Computed values

| formula | symmetry | case | theory | remark | result |
|---|---|---|---|---|---|
| PbHfO2S | P4/mmm | on the lattice of BaHfO2S | GGA-PBEsol | - | mean electron effective mass 0.18 m_e |
| Li₃Zn | Fm3̄m | - | GGA-PBEsol | - | elastic constant C44 21.89 GPa; Poisson's ratio (Hill average) 0.336 |
| Ti₄CN₃ | C2/m | - | GGA-PBE | - | shortest distance from Ti to its first shell of neighbours 2.116 Å; longest distance from Ti to its first shell of neighbours 2.152 Å |
| PdAu₂In₃ | Cmmm | -3% equibiaxial strain in (100), other strain components zero | GGA-PBE | doubtful | density of states within about 0.4 eV of the Fermi level 0.358 states/eV per atom |